Calculated properties

Fe-Rh-Pt compound Fe4Rh3Pt2 [C2/m]
functional: r²SCAN
μ_0M_s: 1.55 T
degree of spin polarisation at the Fermi energy: -54 %

Y3Au [Pnma]
functional: r²SCAN
μ_0M_s: 0.049 T
degree of spin polarisation at the Fermi energy: 10 %

copper gold fluoride Cu2AuF8 [C2/m]
functional: r2SCAN+rVV10
μ_0M_s: 0.081 T

Hf3RuIr2 [Cmmm]
functional: r²SCAN
μ_0M_s: 0.057 T
degree of spin polarisation at the Fermi energy: 15 %

scandium chromium oxide ScCrO4 [Fddd]
functional: r2SCAN+U
μ_0M_s: 0.17 T
degree of spin polarisation at the Fermi energy: 100 %

Cs2Cu3PuCl12 [C2/m]
functional: r2SCAN+U+rVV10
μ_0M_s: 0.11 T

Sr4P [Pm-3m]
functional: r2SCAN+rVV10
μ_0M_s: 0.058 T
degree of spin polarisation at the Fermi energy: -72 %

zinc chromium oxide Zn2Cr2O7 [C2/c]
functional: r2SCAN+U
μ_0M_s: 0.17 T
degree of spin polarisation at the Fermi energy: 100 %